Simulation summary

FeCoB₂ in Pmn2₁ | r2SCAN | rigidity modulus 146 GPa | Young's modulus E 370 GPa | lateral contraction ratio ν 0.27 | crystal density 7.23 g/cm^3 | bulk modulus (K) 262 GPa | universal anisotropy index A^U 0.47